LAK on r2SCAN geometries gives a Zn atom (with a share of the trapped electrons; neighbours O at 1.95, 1.96 and 2.10 Å; nearest metal In at 2.49 Å; 3.08 Å from the defect) at interstitial H (charge -1; as a hydroxyl; nearest metals Ga at 2.3 Å, Zn at 2.5 Å, Zn at 2.6 Å, In at 3.0 Å and Zn at 3.1 Å) in non-crystalline InGaZnO4 formed by cooling at 3 kelvin per picosecond (remark: such values missed their lab check; a learned potential made the glass; it may ionize in a larger cell; metals trap two of the electrons, and in HSE06 such forms are almost never as stable as charge +1) a quadrupole coupling C_Q of ⁶⁷Zn of 22.0 MHz and a field-gradient asymmetry η of 0.63.

HSE06 on r2SCAN geometries predicts that a Zn atom (bonded to 5 O; 2.60 Å from the defect) at interstitial H (charge -1; as a hydroxyl; nearest metals Zn at 2.3 Å, Zn at 2.6 Å, Zn at 2.6 Å, Zn at 2.6 Å and Zn at 2.7 Å) in amorphous InZnO_x (In/Zn = 1/2) (remark: such values missed their lab check; a learned potential made the glass; it may ionize in a larger cell; metals trap two of the electrons, and in HSE06 such forms are almost never as stable as charge +1) has a quadrupole coupling C_Q of ⁶⁷Zn of -20.6 MHz.

HSE06 on r2SCAN geometries predicts that a Zn atom (bonded to 4 O; 2.23 Å from the defect) at an O vacancy (charge +2; the missing O was bonded to 2 In and 2 Zn; nearest metals In at 2.2 Å, Zn at 2.2 Å, Zn at 2.2 Å, In at 2.3 Å and Zn at 3.6 Å) in amorphous multicomponent oxide with In, Ga and Zn cations in a mole ratio of 5:1:6 (remark: such values missed their lab check; a learned potential made the glass; includes a lasting rearrangement of the glass; the sign means little, as η is near 1) has a quadrupole coupling C_Q of ⁶⁷Zn of 17.7 MHz.

LAK on r2SCAN geometries gives a Zn atom (bonded to 3 O and 1 H; to 4 O without the defect; 1.73 Å from the defect) at an O vacancy holding one H (charge +1; as H on metal; the missing O was bonded to 1 Ga and 2 Zn; nearest metals Ga at 1.7 Å, Zn at 1.9 Å, Zn at 2.9 Å, Ga at 3.4 Å and Zn at 3.4 Å) in amorphous multicomponent oxide with In, Ga and Zn cations in a mole ratio of 1:1:4 (remark: such values missed their lab check; a learned potential made the glass) a quadrupole coupling C_Q of ⁶⁷Zn of -15.1 MHz.

r2SCAN with semicore states predicts that a Zn atom (bonded to 4 O at 1.92 to 2.03 Å) in amorphous multicomponent oxide with In, Ga and Zn cations in a mole ratio of 3:1:2 (defect-free, quenched sample 7) (remark: such values missed their lab check; a learned potential made the glass) has a quadrupole coupling C_Q of ⁶⁷Zn of 19.9 MHz.

r2SCAN with semicore states predicts that a Zn atom (bonded to 4 O at 1.95 to 2.01 Å) in amorphous InZnO_x (In/Zn = 1/5) (defect-free, quenched sample 2) (remark: such values missed their lab check; a learned potential made the glass; the sign means little, as η is near 1) has a quadrupole coupling C_Q of ⁶⁷Zn of -18.2 MHz.

r2SCAN meta-GGA gives a Zn atom (bonded to 4 O at 1.92 to 2.06 Å) in amorphous multicomponent oxide with In, Ga and Zn cations in a mole ratio of 2:1:1 (defect-free, quenched sample 2) (remark: such values missed their lab check; a learned potential made the glass) a quadrupole coupling C_Q of ⁶⁷Zn of -15.0 MHz and a field-gradient asymmetry η of 0.77.

HSE06 on r2SCAN geometries predicts that a Zn atom (bonded to 3 O and 1 H; to 4 O without the defect; 1.83 Å from the defect) at an O vacancy holding two H (charge 0; as two H on metals; the missing O was bonded to 2 Ga and 2 Zn; nearest metals Ga at 1.9 Å, Zn at 2.3 Å, Zn at 2.7 Å, Zn at 3.0 Å and Ga at 3.0 Å) in amorphous Ga-Zn oxide (Ga:Zn = 1:1) (remark: such values missed their lab check; a learned potential made the glass) has a quadrupole coupling C_Q of ⁶⁷Zn of 25.0 MHz.

HSE06 on r2SCAN geometries gives a Zn atom (bonded to 5 O; 3.31 Å from the defect) at an O vacancy (charge +2; the missing O was bonded to 1 In and 3 Ga; nearest metals Ga at 2.2 Å, In at 2.3 Å, Ga at 2.5 Å, Ga at 2.6 Å and Ga at 3.0 Å) in amorphous In-Ga-Zn oxide (In:Ga:Zn = 1:3:2) (remark: such values missed their lab check; a learned potential made the glass) a quadrupole coupling C_Q of ⁶⁷Zn of -19.0 MHz.

HSE06 on r2SCAN geometries gives a Zn atom (bonded to 4 O; 3.76 Å from the defect) at an O vacancy (charge 0; the missing O was bonded to 4 Zn; nearest metals Zn at 1.5 Å, Zn at 1.5 Å, Zn at 1.8 Å, Ga at 2.9 Å and Zn at 3.0 Å) in amorphous Ga-Zn oxide (Ga:Zn = 1:2) (remark: such values missed their lab check; a learned potential made the glass) a quadrupole coupling C_Q of ⁶⁷Zn of -9.3 MHz.

r2SCAN meta-GGA gives a Zn atom (bonded to 5 O; 3.54 Å from the defect) at an O vacancy (charge +2; the missing O was bonded to 2 Ga and 2 Zn; nearest metals Ga at 2.2 Å, Ga at 2.4 Å, Zn at 2.5 Å, Zn at 2.7 Å and Ga at 3.0 Å) in amorphous GaZnO_x (Ga/Zn = 5/1) (remark: such values missed their lab check; a learned potential made the glass; includes a lasting rearrangement of the glass) a quadrupole coupling C_Q of ⁶⁷Zn of 21.1 MHz and a field-gradient asymmetry η of 0.15.

HSE06 on r2SCAN geometries predicts that a Zn atom (bonded to 4 O; 3.56 Å from the defect) at an O vacancy holding one H (charge +1; as H on metal; the missing O was bonded to 1 In, 1 Ga and 2 Zn; nearest metals Zn at 2.0 Å, Zn at 2.0 Å, In at 2.2 Å, Ga at 2.5 Å and Zn at 3.4 Å) in amorphous multicomponent oxide with In, Ga and Zn cations in a mole ratio of 1:1:2 (remark: such values missed their lab check; a learned potential made the glass) has a quadrupole coupling C_Q of ⁶⁷Zn of 13.9 MHz.